Calculated properties

With r²SCAN+D3(BJ), we obtain for BiSAt (P21/m) (+4.5% uniaxial strain along [100]) a longest At–neighbour distance in the first coordination sphere of 3.414 Å and an average strain perpendicular to the loading direction of -0.996 %.